## ZrSiO$_{4}$ (zirconium(IV) silicate) (I4$_{1}$/amd), Au$_{i}$ center
r2SCAN meta-GGA results
remark: this charge state isn't settled
shortest Au–Si bond length, q = -2: 2.26 Å
shortest Au–Si bond length, q = -4: 2.36 Å

## α-quartz SiO2 (P3221), interstitial Au
HSE06 hybrid DFT results
remark: this charge state isn't settled
shortest Au–Si bond length, q = -2: 2.46 Å
shortest Au–Si bond length, q = -3: 2.40 Å